DFT results

We ran HSE06 on RuRh₃Al₄ in Pmmm and found that its E_form is -1.29 eV per atom.

We ran r2SCAN on LaCu2GeSi in I4mm and found that its E_form is -0.61 eV per atom.

When Ir3Si in I4/mcm is calculated with PET-OMAD-S (machine-learned potential), the E_form is -0.41 eV per atom. When it is measured, the formation enthalpy is -36.7 kcal/mol (298 K).

When Pb₅Ge₄Si₃ in P3m1 is calculated with rev-vdW-DF2 (remark: doubtful: it includes the strain energy of another functional's geometry), the E_form is 0.36 eV per atom.

When IrPtAl₂ in Cmme is calculated with PBEsol, the E_form is -0.84 eV per atom.

We ran MACE-MPA-0+D3(BJ) (machine-learned potential) on Sc₂SiGeSe₆ in R3 and found that its E_form is -1.06 eV per atom.

We ran PBEsol on Cd₂HgZn₂S₅ in R3m and found that its E_form is -0.60 eV per atom.

We ran HSE06 on Zn₄SSeTe₂ in Cm and found that its E_form is -0.72 eV per atom.

When NbPb₂CGe₂ in I4̄m2 is calculated with GAM, the E_form is 1.18 eV per atom.

When SrRh₂P₂ in P3₂21 is calculated with PET-MAD-S 1.6 (machine-learned potential), the E_form is -1.10 eV per atom.

We ran LAK on Zn₂CdHgSe₄ in I4̄2m (remark: doubtful: it includes the strain energy of another functional's geometry) and found that its E_form is -0.65 eV per atom.

When KNaTeBr₄Cl₂ in C2 is calculated with HSE06, the E_form is -1.13 eV per atom.

We ran r2SCAN+rVV10+SOC on InGaB₂N₄ in R3m and found that its E_form is -0.30 eV per atom.

We ran PET-OMat-S (machine-learned potential) on Hf₅InN₄ in Pm (remark: doubtful: it includes the strain energy of another functional's geometry) and found that its E_form is -1.29 eV per atom.

We ran HSE06 on Cd3HgSe4 in R3m and found that its E_form is -0.65 eV per atom.

When RbMgH₂F in P4/mmm is calculated with LDA, the E_form is -1.42 eV per atom.